1. nickeline (NiAs): PBEsol a 3.602 angstrom, lattice parameter c 4.943 angstrom; vs expt.: a = 3.61, c = 5.03 Å (NiAs type)